Calculated properties

transition-state theory on optB88-vdW//r2SCAN+rVV10 run on disordered RuO₂ layer on Ru(0001), with 3.8 OH per nm² (a model of ruthenium's native oxide), reaction Mo(NMe2)4 → C8H23MoN4* + H* (by C-H scission; Mo(NMe2)4 = tetrakis(dimethylamido)molybdenum), 1.57 nm² cell, gas at 10 Pa (remark: r2SCAN+rVV10 missed its lab check on sticking probabilities; includes a change of the surface's moments; includes a rearrangement of the surface; its electronic state is in doubt; one patch of a glass that a learned potential made; with estimated vibrations) finished: log10 of the rate constant from the adsorbed state in s⁻¹ at 250 °C = 5.3
transition-state theory on HSE06-D3(BJ)//r2SCAN+rVV10 run on Si₀.₅Ge₀.₅(100)-2×1 surface with one hydrogen atom bonded to each end of every dimer, reaction MoCl5 → MoCl4* + Cl* (opening one of the surface's Si-Ge bonds), 1.22 nm² cell, gas at 10 Pa (remark: r2SCAN+rVV10 missed its lab check on sticking probabilities; a higher saddle may lie on the way; its electronic state is in doubt; one random arrangement of the alloy; other bonds change too; with estimated vibrations) finished: log10 of the rate constant from the adsorbed state in s⁻¹ at 250 °C = 5.4
transition-state theory on rev-vdW-DF2//r2SCAN+rVV10 run on bare (111) face of copper, reaction AlCl3 → AlCl2* + Cl* at a full inhibitor layer of aniline (bound by aniline → C6H6N* + ½ H2; 5.4 per nm²), less one molecule per cell,, 1.48 nm² cell, gas at 10 Pa (remark: not checked against measurements; from a constrained structure, not a true saddle; the top may be a constrained point on the way into the layer; with estimated vibrations) finished: log10 of the rate constant from the adsorbed state in s⁻¹ at 250 °C = 5.2
transition-state theory on optB88-vdW//r2SCAN+rVV10 run on bare TiN(100), reaction Ru(EtCp)(NC4H4) → C11H12NRu* + H* (by C-H scission, on the surface's metal atoms; Ru(EtCp)(NC4H4) = (ethylcyclopentadienyl)(pyrrolyl)ruthenium), 1.16 nm² cell, gas at 10 Pa (remark: r2SCAN+rVV10 missed its lab check on sticking probabilities; a lower, reacted state exists; a structure isn't fully relaxed) finished: log10 of the rate constant from the adsorbed state in s⁻¹ at 250 °C = 4.4
transition-state theory on optB88-vdW//r2SCAN+rVV10 run on bare (110) face of molybdenum, reaction Mo(CO)6 → Mo(CO)5* + CO* at a full inhibitor layer of octylphosphonic acid (bound by OctPO3H2 → PC8H18O3* + ½ H2; 5.9 per nm²), 1.54 nm² cell, gas at 10 Pa (remark: not checked against measurements; from a constrained structure, not a true saddle; the inhibitors move aside, over an unknown barrier; with estimated vibrations) finished: log10 of the rate constant from the adsorbed state in s⁻¹ at 250 °C = -126.4
transition-state theory on optB88-vdW//r2SCAN+rVV10 run on amorphous SiO₂ surface with an OH density of 4.1 nm⁻², reaction O-[C3H9Si]* + Mo(MeCp)(CO)2(NO) → O-Mo(CO)2(NO)* + [C3H9Si]MeCp (Mo(MeCp)(CO)2(NO) = dicarbonyl(methylcyclopentadienyl)(nitrosyl)molybdenum) at a full inhibitor layer of (dimethylamino)trimethylsilane (bound by SiMe3(NMe2) + H* → SiC3H9* + C2H7N; 2.8 per nm²), 1.45 nm² cell, gas at 10 Pa (remark: not checked against measurements; from a constrained structure, not a true saddle; one patch of a glass that a learned potential made; the slab has a lower form; with estimated vibrations) finished: log10 of the rate constant from the adsorbed state in s⁻¹ at 250 °C = -27.4
transition-state theory on optB88-vdW//r2SCAN+rVV10 run on surface-hydroxylated (-111)-oriented monoclinic HfO₂ carrying 2.3 terminally bound and 2.3 bridged OH per nm², reaction O-H* + Hf(NMe2)4 → O-Hf(NMe2)3* + HNMe2 (Hf(NMe2)4 = tetrakis(dimethylamido)hafnium) at a full inhibitor layer of (dimethylamino)trimethylsilane (bound by SiMe3(NMe2) + H* → SiC3H9* + C2H7N; 3.1 per nm²), 1.31 nm² cell, gas at 10 Pa (remark: not checked against measurements; from a constrained structure, not a true saddle; with estimated vibrations) finished: log10 of the rate constant from the adsorbed state in s⁻¹ at 250 °C = -39.2
transition-state theory on HSE06-D3(BJ)//r2SCAN+rVV10 run on a-Si₃N₄ with 4.3 NH₂/nm² and 4.3 NH/nm², reaction N-H* + HfCl4 → N-HfCl3* + HCl at a full inhibitor layer of octylphosphonic acid (bound by OctPO3H2 + NH2* → PC8H18O3* + NH3; 4.3 per nm²), less one molecule per cell,, 1.16 nm² cell, gas at 10 Pa (remark: not checked against measurements; its edge-sharing tetrahedra may be unusually reactive; one patch of a glass that a learned potential made; the reference layer relaxed to a lower form; the slab has a lower form; with estimated vibrations) finished: log10 of the rate constant from the adsorbed state in s⁻¹ at 250 °C = -0.8
transition-state theory on optB88-vdW//r2SCAN+rVV10 run on bare (0001) face of ruthenium, reaction HfCp2Me2 → Hf(C5H5)Me2* + C5H5* (HfCp2Me2 = bis(cyclopentadienyl)dimethylhafnium) at a full inhibitor layer of 3-hexyne (bound by hexyne → C6H9* + ½ H2; 3.2 per nm²), 1.57 nm² cell, gas at 10 Pa (remark: not checked against measurements; from a constrained structure, not a true saddle; with estimated vibrations) finished: log10 of the rate constant from the adsorbed state in s⁻¹ at 250 °C = -27.2
transition-state theory on rev-vdW-DF2//r2SCAN+rVV10 run on amorphous Al₂O₃ surface with an OH density of 7.2 nm⁻², reaction MoF6 → MoF5* + F* at a full inhibitor layer of (dimethylamino)trimethylsilane (bound by SiMe3(NMe2) + H* → SiC3H9* + C2H7N; 2.7 per nm²), 1.11 nm² cell, gas at 10 Pa (remark: not checked against measurements; one patch of a glass that a learned potential made; the slab has a lower form; with estimated vibrations) finished: log10 of the rate constant from the adsorbed state in s⁻¹ at 400 °C = -7.6
transition-state theory on HSE06-D3(BJ)//r2SCAN+rVV10 run on wurtzite-type CoO(0001) surface with a bridging OH coverage of 5.7 nm⁻² (model of the native oxide of Co), reaction MoO2Cl2 → MoO2Cl* + Cl* at a full inhibitor layer of butanethiol (bound by BuSH + OH* → C4H9S* + H2O; 5.7 per nm²), less one molecule per cell,, 1.40 nm² cell, gas at 10 Pa (remark: not checked against measurements; from a constrained structure, not a true saddle; the top may be a constrained point on the way into the layer; with estimated vibrations) finished: log10 of the rate constant from the adsorbed state in s⁻¹ at 400 °C = 7.4
transition-state theory on rev-vdW-DF2//r2SCAN+rVV10 run on bare (110) face of tungsten, reaction [C2H5O]* + Mo(cht)(CO)3 → [C2H5O]Mo(cht)(CO)2* + CO (Mo(cht)(CO)3 = tricarbonyl(cycloheptatriene)molybdenum) at a full inhibitor layer of ethanol (bound by EtOH → C2H5O* + ½ H2; 6.7 per nm²), less one molecule per cell,, 1.48 nm² cell, gas at 10 Pa (remark: not checked against measurements; from a constrained structure, not a true saddle; other bonds change too; the reference layer relaxed to a lower form; the top is only an upper limit; the top may be a constrained point on the way into the layer; with estimated vibrations) finished: log10 of the rate constant from the adsorbed state in s⁻¹ at 250 °C = -6.4
transition-state theory on optB88-vdW//r2SCAN+rVV10 run on 4H-SiC(0001), with one OH on each top Si atom, reaction O-H* + Mo(PhEt)2 → O-Mo(PhEt)(PhEt·H)* (Mo(PhEt)2 = bis(ethylbenzene)molybdenum), 0.98 nm² cell, gas at 10 Pa (remark: r2SCAN+rVV10 missed its lab check on sticking probabilities; a lower path may exist; an electron probably moves on adsorption; crowded by its periodic images; on the hexagonally stacked one of this polytype's two terraces; with estimated vibrations) finished: log10 of the rate constant from the adsorbed state in s⁻¹ at 250 °C = -9.2
transition-state theory on optB88-vdW//r2SCAN+rVV10 run on distorted bare cubic TaN(100) surface, reaction Mo(cht)(CO)3 → Mo(cht)(CO)2* + CO* (Mo(cht)(CO)3 = tricarbonyl(cycloheptatriene)molybdenum), 1.54 nm² cell, gas at 10 Pa (remark: r2SCAN+rVV10 missed its lab check on sticking probabilities; a structure isn't fully relaxed; its electronic state is in doubt; the adsorbed molecule has a nearly broken bond; the ideal slab's distortion is peculiar to this cell; with estimated vibrations) finished: log10 of the rate constant from the adsorbed state in s⁻¹ at 250 °C = -2.1
transition-state theory on HSE06-D3(BJ)//r2SCAN+rVV10 run on Cu2O(100) with 5.6 bridging OH per nm² (a model of copper's native oxide), carrying the product of Mo(cht)(CO)3 → Mo(cht)(CO)2* + CO, reaction Mo(cht)(CO)2* + H2 → Mo(cht)(CO)(H2)* + CO, 1.43 nm² cell, gas at 10 Pa (remark: not checked against measurements; an unconfirmed saddle; the adsorbed and transition states count from slightly different forms of the surface; with estimated vibrations) finished: log10 of the rate constant from the adsorbed state in s⁻¹ at 250 °C = -3.9
transition-state theory on optB88-vdW//r2SCAN+rVV10 run on amorphous InGaZnO₄ surface with an OH density of 6.9 nm⁻², reaction Hf(MeCp)2Me(OMe) → Hf(MeCp)2(OMe)* + Me* (with one of the surface's OH pulled off it and onto the Hf in the product's settled form, so that the unit has no bond to the surface; Hf(MeCp)2Me(OMe) = methoxo(methyl)bis(methylcyclopentadienyl)hafnium), 1.16 nm² cell, gas at 10 Pa (remark: r2SCAN+rVV10 missed its lab check on sticking probabilities; one patch of a glass that a learned potential made; the slab has a lower form; with estimated vibrations) finished: log10 of the rate constant from the adsorbed state in s⁻¹ at 250 °C = 6.9
transition-state theory on optB88-vdW//r2SCAN+rVV10 run on amorphous WO3 with 4.1 OH per nm² (a model of tungsten's native oxide), reaction [C2H5O]* + MoCl5 → Cl* + [C2H5O]MoCl4 at a full inhibitor layer of ethanol (bound by EtOH + OH* → C2H5O* + H2O; 3.4 per nm²), 1.46 nm² cell, gas at 10 Pa (remark: not checked against measurements; a higher saddle may lie on the way; an unconfirmed saddle; one patch of a glass that a learned potential made; with estimated vibrations) finished: log10 of the rate constant from the adsorbed state in s⁻¹ at 400 °C = -0.6
transition-state theory on rev-vdW-DF2//r2SCAN+rVV10 run on GaN(0001) with a mixed 3:1 OH:H₂O termination, one group on every top Ga atom, reaction O-H* + MoO2Cl2 → O-MoOCl2(OH)*, 1.05 nm² cell, gas at 10 Pa (remark: this method missed its lab check on sticking probabilities; includes a rearrangement of the surface; other bonds change too; the polar slab has an unscreened field; the slab has a lower form; with estimated vibrations) finished: log10 of the rate constant from the adsorbed state in s⁻¹ at 250 °C = 6.8
transition-state theory on rev-vdW-DF2//r2SCAN+rVV10 run on amorphous MoO3 with 4.1 OH per nm² (a model of molybdenum's native oxide), reaction O-H* + Ru(cymene)(chd) → O-Ru(cymene)(chd·H)* (Ru(cymene)(chd) = (1,3-cyclohexadiene)(p-cymene)ruthenium), 1.46 nm² cell, gas at 10 Pa (remark: this method missed its lab check on sticking probabilities; a lower path may exist; an upper limit; from a constrained structure, not a true saddle; one patch of a glass that a learned potential made; with estimated vibrations) finished: log10 of the rate constant from the adsorbed state in s⁻¹ at 250 °C = 1.6
transition-state theory on optB88-vdW//r2SCAN+rVV10 run on bare β-Mo2N(001), reaction Hf(NMe2)4 → Hf(NMe2)3* + NMe2* (Hf(NMe2)4 = tetrakis(dimethylamido)hafnium), 1.44 nm² cell, gas at 10 Pa (remark: r2SCAN+rVV10 missed its lab check on sticking probabilities; its electronic state is in doubt; r2SCAN+rVV10's magnetism here may be an artefact; the saddle may be that of another motion; the slab has a lower form; with estimated vibrations) finished: log10 of the rate constant from the adsorbed state in s⁻¹ at 250 °C = 5.9
transition-state theory on rev-vdW-DF2//r2SCAN+rVV10 run on bare (0001) face of cobalt, reaction HfCp2Me2 → Hf(C5H5)2Me* + Me* (HfCp2Me2 = bis(cyclopentadienyl)dimethylhafnium), 0.84 nm² cell, gas at 10 Pa (remark: this method missed its lab check on sticking probabilities; an approximate top, which may be no true saddle; crowded by its periodic images; with estimated vibrations) finished: log10 of the rate constant from the adsorbed state in s⁻¹ at 250 °C = 11.4
transition-state theory on optB88-vdW//r2SCAN+rVV10 run on Si(100)-(2×1), with one H on each dimer atom, reaction SnCl4 → SnCl3* + Cl*, 1.18 nm² cell, gas at 10 Pa (remark: r2SCAN+rVV10 missed its lab check on sticking probabilities; an approximate top, which may be no true saddle; with estimated vibrations) finished: log10 of the rate constant from the adsorbed state in s⁻¹ at 250 °C = 2.0
transition-state theory on rev-vdW-DF2//r2SCAN+rVV10 run on OH-terminated hexagonal La₂O₃(0001) at a coverage of 10.0 OH nm⁻², reaction O-H* + MoF6 → O-MoF5* + HF (with that O pulled off the surface in the product's settled form), 1.20 nm² cell, gas at 10 Pa (remark: this method missed its lab check on sticking probabilities; a higher saddle may lie on the way; an unconfirmed saddle; an upper limit; includes a surface proton's move; the slab has a lower form; the surface has many forms, and lower ones may exist) finished: log10 of the rate constant from the adsorbed state in s⁻¹ at 250 °C = -4.5